decomposition of surface-bound CH₃CH₂I to surface-bound CH₃CHI and H on Ru(0001) with 2.0 coadsorbed CH₂CHCHCH₂ per nm², cell cross-section 1.02 nm^2 by r2SCAN+rVV10//rev-vdW-DF2 (remark: the same calculation in rev-vdW-DF2 missed its lab check on clean surfaces' barriers; only an estimate, as no saddle converged; further bonds break past the saddle; the top lies below the separated reactants or products) → activation barrier relative to the adsorbed reactant 0.55 eV
the reaction HCOOH* → HCOO* + H* on Rh(111) precovered with 1.3 hfac per nm², 1.57 nm² cell, hfac: hexafluoroacetylacetonate by r2SCAN+rVV10//rev-vdW-DF2 (remark: the same calculation in rev-vdW-DF2 missed its lab check on clean surfaces' barriers; the slab's lower magnetic state isn't used) → activation barrier relative to the adsorbed reactant 0.47 eV, activation energy of the reverse reaction from the separately adsorbed products 1.17 eV
reaction Ru(chd)(CO)3* → Ru(CO)3* + chd* on Al-terminated RuAl(100) precovered with 1.9 CH3CH(CH2)CH3 per nm², 1.61 nm² cell, chd: 1,3-cyclohexadiene by rev-vdW-DF2 (remark: this method missed its lab check on clean surfaces' barriers; a lower path may have been missed; DFT didn't follow the whole path) → activation barrier relative to the adsorbed reactant 0.66 eV
Mo(C₆H₆)₂* dissociation into Mo(C₆H₆)* and C₆H₆* on O-precovered Mo(110) (11.4 O/nm²), cell cross-section 1.75 nm^2 by optB88-vdW//rev-vdW-DF2 (remark: the same calculation in rev-vdW-DF2 missed its lab check on clean surfaces' barriers; includes a transfer of charge that depends on the cell, and is probably overstated; the layer has a lower arrangement that the search missed; the path may rise further; only an estimate, as no saddle converged) → activation barrier relative to the adsorbed reactant 0.60 eV
the reaction Mo((CH3)3CN)2(CH3NCH2)(N(CH3)2)* → Mo((CH3)3CN)2(N(CH3)2)* + CH3NCH2* on Mo/Si-terminated tetragonal MoSi2(110) by optB88-vdW//rev-vdW-DF2 (remark: the same calculation in rev-vdW-DF2 missed its lab check; the barrier may be too low, as DFT didn't follow the whole path) → activation barrier relative to the adsorbed reactant 0.37 eV
adsorbed HCOOH → adsorbed CHOH + adsorbed O on Ir(111) bearing 2.5 Me-amd ligands per nm², 1.61 nm² cell, Me-amd: N,N'-dimethylacetamidinate by RPBE//rev-vdW-DF2 → activation barrier relative to the adsorbed reactant 1.76 eV, activation energy of the reverse reaction from the separately adsorbed products 0.84 eV
reaction Co(Me-amd)2* → Co(Me-amd)* + Me-amd* on Si-terminated CoSi2(111) precovered with 8.1 H per nm², 1.49 nm² cell, Me-amd: N,N'-dimethylacetamidinate by optB88-vdW//rev-vdW-DF2 (remark: the same calculation in rev-vdW-DF2 missed its lab check on clean surfaces' barriers; it may split as it lands; the layer has a lower arrangement that the search missed; the saddle has no imaginary mode on a rigid slab) → activation barrier relative to the adsorbed reactant 0.57 eV
AlCl₂I* → AlClI* + Cl* step on a θ-CuAl₂(101) slab with mixed Al/Cu termination by rev-vdW-DF2 (remark: this method missed its lab check) → activation barrier relative to the adsorbed reactant 0.08 eV, energy of the activated complex relative to the reactant in the gas phase -1.62 eV
Al(CH₃CH(CH₂)CH₃)2F* → Al(CH₃CH(CH₂)CH₃)2* + F* on the Al-terminated D0₂₃ ZrAl₃(110) surface by rev-vdW-DF2 (remark: this method missed its lab check) → activation barrier relative to the adsorbed reactant 0.39 eV, energy of the activated complex relative to the reactant in the gas phase -1.38 eV
CH₂CHCHCCH₂* → CH₂CCHCCH₂* + H* on Al/Cu-terminated η2-CuAl(001) (axes b < c < a) by rev-vdW-DF2 (remark: this method missed its lab check) → activation barrier relative to the adsorbed reactant 1.42 eV, energy of the activated complex relative to the reactant in the gas phase -1.12 eV
the reaction Ni(tmeda)Cl2* → Ni(tmeda)Cl* + Cl* on Al/Ni-terminated NiAl(110) precovered with 5.5 C2H5 per nm², 1.64 nm² cell, tmeda: tetramethylethylenediamine by optB88-vdW//rev-vdW-DF2 (remark: the same calculation in rev-vdW-DF2 missed its lab check on clean surfaces' barriers; the layer has a lower arrangement that the search missed; the saddle has no imaginary mode on a rigid slab; the layer rearranges into a higher form than its reference, and a lower one may exist; the search may have missed a lower arrangement of the layer) → activation barrier relative to the adsorbed reactant 0.44 eV